BST50 (BaSrTi2O6) [Fm-3m, cubic] by PBEsol => ΔE_f -3.2 eV atom⁻¹
Al7Zn [P4/mmm, tetragonal] by r2SCAN => V/N 16 Å³/atom
MnKRbF4 [I4mm, tetragonal] by SevenNet-0+D3(BJ) (machine-learned potential) => bulk elastic modulus 39 GPa
HfTeF2 [P4/mmm, tetragonal] by RPBE => minimum optical phonon frequency ω_min at the Γ point (imaginary modes negative) -137.4 cm^-1
In2GaAlN4 [Pm], +1% biaxial strain in the (010) plane by PBE => longest N–X distance (X = first-shell neighbor) 2.217 Å, strain component in the direction normal to (010) -0.667 %
Ti4C3N [Pm-3m, cubic] by GFN1-xTB (tight binding) => bulk elastic modulus 265 GPa
MnSr2O3F [P4/nmm, tetragonal] by PBE+U => ΔE_f -3.0 eV atom⁻¹
InGaSb2 [P3m1], at 3 GPa by PBEsol => V/N 30 Å³/atom
In3NSb2 [P3m1, trigonal], with the lattice vectors of In3NAs2 by optB86b-vdW => electronic DOS in a window of about ±0.2 eV centered on the Fermi energy 0.228 states/eV per atom
yttrium orthoaluminate (YAlO3) [R-3c, rhombohedral], at 4 GPa by r2SCAN => mass per unit volume 5.491 g/cm3, mean nearest-neighbour distance 1.948 Å, shortest Al nearest-neighbor distance 1.876 Å; vs experimental value: YAlO3 (perovskite, Pnma) at ambient pressure: density = 5.35 g/cm³ (from unit-cell volume)
tetragonal bismuth oxybromide by GW (G₀W₀@PBE) => calculated min. direct gap 3.552 eV; vs experimental value: smallest direct gap = 3.0 eV (293 K, optical absorption)
LuYSi2O7 [C2/m, monoclinic] by PBE => mass per unit volume 5.021 g/cm3, mean nearest-neighbour distance 1.750 Å, unit-cell edge length a 10.51 Å, b lattice parameter 8.954 Å, lattice parameter c 6.844 Å, β (conventional cell) 117.5 deg
Ge2SbGaTe5 [P3m1, trigonal] by LDA => electronic DOS in a window of about ±0.2 eV centered on the Fermi energy 0.286 states/eV per atom
MoWZr2S8 [Pm, monoclinic], +3% isotropic strain within the (001) plane by PBE+D3(BJ) => V/N 20 Å³/atom
ZnCdMgS3 [P3m1, trigonal] by MACE-MPA-0 (machine-learned potential) => ΔE_f -0.8 eV atom⁻¹
FeSc3C4 [Immm, orthorhombic] by LDA => net magnetic moment μ 0.1 μB/atom